Relaxed structures from a DFT study of interstitial H in amorphous Al-Sn-Zn oxide (Al:Sn:Zn = 1:2:4)

They can include metastable forms and reference structures, such as a clean host or a free molecule. Learned potentials proposed many of the starting structures, and made any amorphous part.

A periodic cell (Al10HO95Sn20Zn40, charge -1), relaxed in r2SCAN:
166
Lattice="12.7325 0 0 0 12.7325 0 0 0 12.7325" pbc="T T T"
Zn 11.805 0.633 0.041
Sn 5.85 8.478 0.144
O 8.16 4.237 0.206
Sn 9.062 8.955 0.163
O 12.149 6.569 0.32
Zn 1.142 5.357 0.361
O 11.62 11.45 0.392
Zn 5.405 0.505 0.59
O 7.979 1.315 0.763
O 5.298 2.51 0.875
Zn 0.64 10.724 0.884
O 10.565 1.823 1.031
Zn 2.494 1.473 1.164
O 0.528 1.582 1.216
Zn 7.874 5.908 1.163
O 6.211 6.86 1.183
O 4.263 9.22 1.164
O 7.341 9.431 1.224
Zn 7.105 3.072 1.336
O 0.355 8.768 1.374
Sn 12.005 3.274 1.587
Zn 4.808 5.649 1.617
Zn 2.583 8.182 1.559
O 8.905 11.616 1.554
O 3.803 0.135 1.709
O 10.588 4.732 1.725
O 10.032 8.801 1.976
Zn 4.09 10.925 1.971
O 0.683 4.654 2.127
O 3.013 3.131 2.211
Zn 10.772 10.765 2.24
O 6.043 11.744 2.178
Sn 9.255 0.82 2.287
Sn 11.793 7.425 2.333
Al 7.495 10.843 2.301
O 1.265 11.671 2.365
O 3.234 6.22 2.551
O 6.094 4.502 2.668
Zn 0.124 0.552 2.915
Zn 4.786 2.97 2.866
O 8.53 2.81 3.02
O 10.908 12.601 3.031
Zn 9.576 4.571 3.298
O 8.276 6.209 3.269
O 2.261 8.985 3.348
O 11.835 2.375 3.359
Sn 2.268 4.523 3.42
Zn 4.955 0.043 3.456
Zn 8.784 8.137 3.555
O 11.909 9.921 3.754
O 8.042 10.012 3.762
O 8.23 0.293 3.954
Al 6.851 5.391 4.002
Sn 1.098 10.545 4.011
O 5.571 1.693 4.104
O 3.909 11.254 4.054
Zn 2.933 7.358 4.222
Sn 7.459 2.046 4.554
O 1.644 5.97 4.645
O 1.423 3.057 4.793
O 3.908 3.956 4.773
H 0.122 7.413 4.78
O 0.329 12.351 4.761
Zn 11.04 12.529 4.947
O 10.502 4.451 4.956
O 5.78 6.349 4.958
Sn 12.139 3.265 5.065
O 7.182 4.052 5.228
O 9.296 8.574 5.548
Zn 11.199 9.244 5.457
O 12.41 7.671 5.596
Sn 3.931 10.122 5.642
Sn 8.201 10.463 5.681
O 3.823 8.14 5.764
O 6.135 9.531 5.902
O 1.882 10.217 5.877
O 11.62 1.575 6.006
Zn 5.321 4.503 6.134
O 9.965 11.436 6.111
Sn 3.004 2.801 6.162
O 8.183 1.814 6.39
Zn 0.605 0.34 6.518
Zn 1.178 5.858 6.464
Sn 5.597 7.542 6.567
O 2.441 0.97 6.683
O 12.505 4.444 6.658
Zn 10.734 5.302 6.688
O 7.102 11.843 6.706
Zn 0.704 8.914 6.907
Zn 8.084 3.754 7.042
O 4.828 2.701 7.095
O 7.437 6.742 7.231
O 11.831 9.97 7.173
Zn 10.317 1.945 7.333
O 4.475 11.073 7.306
O 2.311 4.263 7.379
Al 7.949 0.429 7.489
O 4.91 5.841 7.594
Sn 8.977 7.929 7.56
O 8.085 9.713 7.627
O 1.366 7.27 7.672
Al 6.188 10.359 7.702
O 9.879 3.779 7.753
O 10.605 6.841 7.75
Al 10.898 11.396 7.813
Zn 3.507 12.603 7.872
O 9.617 0.337 8.14
O 12.242 12.635 8.068
Zn 0.626 3.609 8.172
O 5.507 8.701 8.255
O 6.876 3.91 8.479
Zn 3.515 4.974 8.738
Zn 6.506 5.797 8.774
O 7.233 1.097 8.933
Sn 5.67 2.405 9.026
O 1.174 2.057 9.247
Al 1.679 7.49 9.323
O 10.184 10.743 9.314
O 4.649 0.595 9.38
O 2.424 9.085 9.405
O 6.544 10.955 9.376
O 2.081 12.399 9.354
Al 0.36 0.304 9.577
Zn 10.283 4.188 9.645
O 12.249 4.209 9.618
O 9.068 8.081 9.606
Zn 11.088 7.135 9.653
O 3.896 3.341 9.779
Zn 4.462 9 9.809
Zn 8.282 10.021 9.822
Zn 9.03 1.087 9.932
O 2.826 6.318 9.972
Zn 2.918 1.481 10.051
O 0.159 7.572 10.24
Al 5.456 11.961 10.343
Sn 2.066 10.72 10.444
O 0.051 11.392 10.425
O 7.166 5.859 10.509
O 9.163 2.911 10.612
O 9.995 5.842 10.649
O 4.085 10.835 10.644
Al 8.451 6.949 10.912
O 6.053 2.806 11.01
Sn 0.411 3.093 11.004
Zn 7.53 4.048 11.018
O 12.533 1.182 11.079
Sn 10.879 11.046 11.175
O 9.897 0.165 11.389
O 4.597 7.875 11.406
O 7.41 8.424 11.545
Al 3.47 6.534 11.598
O 8.916 10.551 11.71
O 11.063 9.051 11.842
O 6.255 12.382 11.834
Sn 4.272 3.267 11.93
O 1.917 4.037 11.867
O 3.207 1.571 11.971
O 1.517 9.828 12.116
Sn 0.207 8.191 12.154
O 11.847 3.79 12.363
O 4.309 5.202 12.423
Zn 8.154 12.341 12.358
Zn 9.334 2.586 12.492
Zn 10.572 5.449 12.554
O 2.092 7.078 12.618
O 9.089 6.949 12.705

A periodic cell (Al10HO95Sn20Zn40, charge -1), relaxed in HSE06:
166
Lattice="12.7325 0 0 0 12.7325 0 0 0 12.7325" pbc="T T T"
Zn 11.815 0.64 0.054
Sn 5.862 8.459 0.142
O 8.17 4.233 0.216
Sn 9.062 8.952 0.162
O 12.158 6.58 0.318
Zn 1.151 5.362 0.36
O 11.616 11.457 0.382
Zn 5.378 0.522 0.56
O 7.992 1.308 0.768
O 5.305 2.531 0.864
Zn 0.635 10.73 0.875
O 10.569 1.817 1.054
O 4.286 9.214 1.143
Zn 2.508 1.493 1.173
O 0.532 1.589 1.222
Zn 7.882 5.909 1.167
O 6.209 6.845 1.169
O 7.348 9.415 1.226
Zn 7.118 3.064 1.341
O 0.337 8.779 1.356
Zn 2.594 8.199 1.537
Sn 12.011 3.273 1.595
Zn 4.806 5.642 1.616
O 8.905 11.608 1.562
O 3.816 0.13 1.704
O 10.608 4.73 1.738
O 10.026 8.799 1.967
Zn 4.142 10.912 1.977
O 0.698 4.639 2.121
O 3.018 3.129 2.246
Zn 10.769 10.768 2.236
O 6.059 11.726 2.176
Sn 9.254 0.811 2.284
Sn 11.797 7.436 2.319
Al 7.504 10.827 2.307
O 1.248 11.664 2.373
O 3.235 6.202 2.556
O 6.094 4.504 2.676
Zn 0.118 0.55 2.922
Zn 4.792 2.981 2.882
O 8.53 2.808 3.021
O 10.899 12.604 3.034
Zn 9.585 4.564 3.304
O 8.275 6.202 3.275
O 2.245 8.988 3.323
Zn 4.975 0.039 3.445
O 11.865 2.386 3.364
Sn 2.266 4.525 3.428
Zn 8.781 8.136 3.56
O 11.905 9.928 3.761
O 8.041 10.011 3.779
O 8.232 0.307 3.938
Al 6.855 5.382 4.01
Sn 1.086 10.536 4.002
O 5.59 1.691 4.094
O 3.954 11.235 4.053
Zn 2.919 7.367 4.205
Sn 7.465 2.046 4.542
O 1.646 5.97 4.645
O 1.422 3.08 4.809
O 3.897 3.957 4.792
H 0.121 7.407 4.784
O 0.326 12.331 4.771
Zn 11.043 12.503 4.946
O 10.526 4.446 4.955
O 5.804 6.342 4.979
Sn 12.146 3.264 5.071
O 7.185 4.038 5.224
Zn 11.197 9.243 5.469
O 12.418 7.684 5.593
O 9.29 8.576 5.566
Sn 3.941 10.122 5.634
O 3.849 8.15 5.73
Sn 8.2 10.447 5.696
O 1.899 10.204 5.842
O 6.144 9.523 5.909
O 11.631 1.581 6.003
Zn 5.321 4.507 6.141
O 9.957 11.424 6.119
Sn 2.997 2.814 6.173
O 8.179 1.798 6.371
Zn 0.603 0.343 6.518
Zn 1.184 5.851 6.467
Sn 5.594 7.545 6.569
O 2.435 0.992 6.687
O 12.51 4.436 6.662
Zn 10.738 5.284 6.701
O 7.108 11.831 6.7
Zn 0.716 8.918 6.899
Zn 8.078 3.719 7.045
O 4.806 2.702 7.106
O 7.425 6.765 7.24
O 11.845 9.982 7.173
Zn 10.317 1.933 7.319
O 4.474 11.083 7.281
O 2.308 4.26 7.393
Al 7.944 0.422 7.48
O 4.908 5.856 7.596
Sn 8.964 7.929 7.567
O 8.082 9.706 7.636
O 10.579 6.841 7.745
O 1.363 7.271 7.678
Al 6.178 10.356 7.696
O 9.872 3.766 7.752
Al 10.905 11.392 7.819
Zn 3.504 12.61 7.871
O 9.604 0.341 8.138
O 12.237 12.642 8.075
Zn 0.626 3.61 8.188
O 5.479 8.71 8.242
O 6.848 3.909 8.453
Zn 3.515 4.984 8.742
Zn 6.517 5.796 8.768
O 7.217 1.104 8.907
Sn 5.662 2.407 9.017
O 1.17 2.058 9.271
Al 1.671 7.498 9.327
O 10.191 10.748 9.32
O 4.641 0.605 9.379
O 2.405 9.094 9.403
O 6.532 10.954 9.369
O 2.073 12.4 9.363
Al 0.355 0.308 9.586
Zn 10.271 4.183 9.649
O 12.233 4.188 9.625
Zn 11.082 7.138 9.644
O 9.064 8.08 9.605
O 3.91 3.351 9.787
Zn 4.448 9.003 9.812
Zn 8.286 10.027 9.817
Zn 9.017 1.086 9.925
O 2.823 6.333 9.973
Zn 2.914 1.492 10.066
O 0.155 7.578 10.245
Al 5.444 11.961 10.331
Sn 2.052 10.723 10.436
O 0.045 11.401 10.433
O 7.185 5.855 10.501
O 9.161 2.904 10.618
O 4.066 10.845 10.63
O 10 5.847 10.65
Al 8.46 6.947 10.914
O 6.061 2.815 10.991
Sn 0.385 3.092 11.013
Zn 7.541 4.05 11.035
O 12.522 1.186 11.082
Sn 10.873 11.054 11.179
O 9.874 0.15 11.38
O 4.606 7.87 11.408
Al 3.464 6.542 11.596
O 7.413 8.415 11.557
O 8.92 10.537 11.714
O 11.066 9.065 11.843
O 6.242 12.388 11.819
Sn 4.304 3.274 11.915
O 1.877 4.04 11.852
O 3.228 1.604 11.98
Sn 0.199 8.201 12.149
O 1.504 9.833 12.1
O 11.818 3.763 12.372
O 4.286 5.196 12.414
Zn 8.142 12.33 12.366
Zn 9.35 2.579 12.499
Zn 10.585 5.454 12.562
O 2.092 7.091 12.615
O 9.094 6.955 12.704
